DFT results

According to r²SCAN+rVV10, the reaction HfCp2Me2 → Hf(C5H5)2Me* + Me* (HfCp2Me2 = bis(cyclopentadienyl)dimethylhafnium) on OH-terminated amorphous Ta$_{2}$O$_{5}$ (4.7 OH nm⁻²) (slab cell with a surface area of 1.27 nm²) (remark: one patch of a glass that a learned potential made; the slab has a lower form) has a partial charge of the reacting Ta atom at the transition state from Bader analysis of 2.99 e, a partial charge of the reacting O atom at the transition state from Bader analysis of -1.23 e, a partial charge of the reacting Hf atom at the transition state from Bader analysis of 2.18 e and a partial charge of the reacting C atom at the transition state from Bader analysis of -0.43 e.